{"compound": "Cu4Hg2SnGeSe8", "space_group": "Amm2", "system": "+2.25% shear strain between [010] and [100]", "method": "GGA-PBEsol", "ΔE vs. the undeformed cell [meV per atom]": 0.443, "shear stress component [GPa]": 0.282}
{"compound": "V2Mn3Au", "space_group": "P63/mmc, no. 194", "system": "at the lattice parameters of Nb2Mn3Au", "method": "HSE06", "theoretical band gap E_g [eV]": 0.00}
{"compound": "AuGeSb", "space_group": "F-43m, no. 216", "method": "HSE06", "DOS within ~0.2 eV of E_F [states/eV per atom]": 0.188, "Fermi velocity averaged over the Fermi surface [10⁵ m/s]": 9.284}
{"compound": "La3FeAl2O9", "space_group": "Cmmm, no. 65", "method": "AM05", "magnetic moment per atom [Bohr magnetons per atom]": 0.28}
{"compound": "HfZrCu2Ga2", "space_group": "P-6m2, no. 187", "system": "uniaxial strain ε = -0.5% along [0001]", "method": "GGA-PBEsol", "DOS within ~0.4 eV of E_F [states/eV per atom]": 0.666, "ΔE vs. the undeformed cell [meV per atom]": 0.081, "applied uniaxial stress (σ > 0 for tension) [GPa]": -0.403}
{"compound": "Cs2MoI3Br3", "space_group": "P-3m1, no. 164", "system": "(0001) plane strained biaxially by -1%", "method": "r²SCAN", "DOS within ~0.4 eV of E_F [states/eV per atom]": 0.483, "spin polarization around the Fermi energy [%]": 76.06, "highest spin magnetic moment among all atomic sites [μ_B]": 1.909, "ΔE vs. the undeformed cell [meV per atom]": 1.022, "mean in-plane stress (negative in compression) [GPa]": -0.351}
{"compound": "Nb4Ga3", "space_group": "P6/mmm, no. 191", "method": "SG4", "volume [Å^3/atom]": 16.1}
{"compound": "YTiCl6", "space_group": "Fm-3m, no. 225", "method": "SevenNet-l3i5 (machine-learned potential)", "minimum optical phonon frequency ω_min at the Γ point (imaginary modes negative) [1/cm]": -29.69}
{"compound": "CrC", "space_group": "Fm-3m, no. 225", "system": "(001) plane strained biaxially by -2%", "method": "MACE-MPA-0 (machine-learned potential)", "ΔE vs. the undeformed cell [meV per atom]": 13.52, "mean in-plane stress (negative in compression) [GPa]": -14.54}
{"compound": "Ba2Si3O8", "space_group": "P21", "system": "-0.75% biaxial strain in the (001) plane", "method": "TASK", "theoretical E_g (direct) [eV]": 7.322}
{"compound": "Ti3Rh4Ni", "space_group": "P4/mmm, no. 123", "method": "revTPSS", "remark": "doubtful: the average over energy may be far from the value at the Fermi level itself, and can even change the other way", "DOS within ~0.2 eV of E_F [states/eV per atom]": 0.561}
{"compound": "Ti2NiF9", "space_group": "P-3m1, no. 164", "method": "CHGNet 0.3.0 (machine-learned potential)", "remark": "without LO-TO splitting", "highest Γ-point phonon frequency [1/cm]": 636}
{"compound": "Ga2S2Te", "space_group": "I41md, no. 109", "system": "(110) plane strained biaxially by -2%", "method": "SevenNet-0 (machine-learned potential)", "ΔE vs. the undeformed cell [meV per atom]": 2.333, "mean in-plane stress (negative in compression) [GPa]": -0.707}
{"compound": "UCoGa5", "space_group": "P4/mmm", "method": "HSE06", "remark": "without LO-TO splitting", "highest Γ-point phonon frequency [1/cm]": 265}
{"compound": "Ta2O5", "space_group": "Pmmn, no. 59", "system": "uniaxial strain ε = +1% along [100]", "method": "GGA-PBEsol", "length of lattice vector a [Å]": 3.884, "b-axis length [Å]": 12.95, "c [Å]": 3.864, "mass density [g/cm^3]": 7.552, "mean nearest-neighbour distance [Å]": 1.936, "distance from tantalum to the closest atom in its first coordination shell [Å]": 1.903, "experiment": "unstrained Ta2O5 (phase not stated): density 8.2 g/cm³ (printed as specific gravity)"}
{"compound": "Ga2As2Se3Te3", "space_group": "P2/m", "method": "GGA-PBEsol", "DOS within ~0.2 eV of E_F [states/eV per atom]": 0.315}